First-principles data

orthorhombic vanadium ruthenium oxide VRuO4 (#65), (010) surface, slab thickness = 6.7 Å by PBE => work function φ 6.2 eV
monoclinic ordered PtS0.5Se1.5 (#6), 2D sheet, 2L by LDA (remark: doubtful) => conduction band minimum below the vacuum level 4.8 eV
rhombohedral As1 Bi1 Li2 O6 (#146), arsenic-site phosphorus (P_As), 1/4 substitution by PBEsol => cell parameter a 5.158 angstrom, lattice parameter c 14.09 angstrom, doped-site bond distance d_avg, averaged over the 6 nearest neighbours 1.740 angstrom, volume change per atom -1.565 %
InGa4As5 (Cm), Sb substituting for As (site 2 of 5), 1 in 15 by PBE => cell parameter a 7.197 angstrom, length of lattice vector b 4.157 angstrom, lattice parameter c 17.21 angstrom, doped-site bond distance d_avg, averaged over the 4 nearest neighbours 2.721 angstrom, volume change per atom 1.498 %